First-principles data

Hf2S [P63/mmc] was studied in DFT-r2SCAN, where its density ρ equals 11.15 g/cm³, its energy above the convex hull of competing phases equals -41 meV per atom, its cohesive energy equals 6.44 eV per atom and its D(E_F) equals 0.37 per eV per atom. In the lab, it shows a density of 11 g/cm³ (x-ray).

LiPdH2 [R-3m, #166] was studied in DFT-r2SCAN, where its density ρ equals 5.68 g/cm³, its energy above the convex hull of competing phases equals 116 meV per atom, its cohesive energy equals 2.86 eV per atom and its D(E_F) equals 0.14 per eV per atom.

Within r2SCAN+U, CrMoO3 [R3c, #161] is found to have a density ρ of 6.00 g/cm³ and an energy above the convex hull of competing phases of 34 meV per atom.

PbLa4Ti4O15 [P-3c1] was studied in DFT-PBEsol, where its density ρ equals 6.85 g/cm³.

Within DFT-r2SCAN, K2TaNbO6 [R3m] is found to have a density ρ of 5.79 g/cm³, an energy above the convex hull of competing phases of 3 meV per atom and a cohesive energy of 6.16 eV per atom.

VFe3 [Fm-3m] was studied in DFT-r2SCAN, where its density ρ equals 7.50 g/cm³, its energy above the convex hull of competing phases equals 12 meV per atom, its cohesive energy equals 4.77 eV per atom and its D(E_F) equals 0.49 per eV per atom.

Within DFT-r2SCAN, sulvanite-type copper vanadium selenide is found to have a density ρ of 5.32 g/cm³, an energy above the convex hull of competing phases of -124 meV per atom and a cohesive energy of 3.88 eV per atom.

Within DFT-r2SCAN, Cd2ZnI6 [P21/c] is found to have a density ρ of 5.01 g/cm³, an energy above the convex hull of competing phases of 3 meV per atom and a cohesive energy of 1.96 eV per atom.

Mg7NiO8 [P4/mmm] was studied in r2SCAN+U, where its density ρ equals 3.99 g/cm³ and its energy above the convex hull of competing phases equals 1 meV per atom.

Within r2SCAN+U, FeF4 [R-3c] is found to have a density ρ of 3.50 g/cm³ and an energy above the convex hull of competing phases of 31 meV per atom.

Within DFT-HSE06, Cs2Cd2ZnSnSb4 [P42/mcm, #132] (non-spin-polarized) is found to have a density ρ of 5.50 g/cm³.

Within DFT-r2SCAN, SrHgO2 [R-3m, #166] is found to have a density ρ of 6.58 g/cm³, an energy above the convex hull of competing phases of -162 meV per atom and a cohesive energy of 3.82 eV per atom.

Ba3SiO [R-3, #148] was studied in DFT-r2SCAN, where its density ρ equals 4.50 g/cm³, its energy above the convex hull of competing phases equals 230 meV per atom, its cohesive energy equals 3.89 eV per atom and its D(E_F) equals 0.48 per eV per atom.

Within r2SCAN+rVV10, Au2SbAsTe2 [P21/c, #14] is found to have a density ρ of 8.98 g/cm³, an energy above the convex hull of competing phases of 5 meV per atom and a cohesive energy of 3.16 eV per atom.

GeBr2Cl2 [F-43m, #216] was studied in r2SCAN+rVV10, where its density ρ equals 3.14 g/cm³, its energy above the convex hull of competing phases equals 24 meV per atom and its cohesive energy equals 2.82 eV per atom.

SmAcBe2O5 [Cc, #9] was studied in DFT-r2SCAN, where its density ρ equals 7.62 g/cm³ and its energy above the convex hull of competing phases equals 34 meV per atom.